Task: estimate the r²SCAN shifted to the HSE06 gap result for osarsite (OsAsS).
Answer: computed absorption edge offset above E$_g$ 0.25 eV, direct-transition absorption onset at α = 10 × 10⁴ cm⁻¹ 2.26 eV, direct-transition absorption coefficient α(589 nm) 0.00 per μm and ideal solar cell efficiency η (thickness L = 0.5 μm, direct absorption) 16.7 %

Task: estimate the r²SCAN+rVV10 shifted to the HSE06 gap result for Mg2SiTe4 in Pnma.
Answer: computed absorption edge offset above E$_g$ 0.74 eV, direct-transition absorption onset at α = 10 × 10⁴ cm⁻¹ 2.87 eV, direct-transition absorption coefficient α(589 nm) 0.15 per μm and ideal solar cell efficiency η (thickness L = 0.5 μm, direct absorption) 11.2 %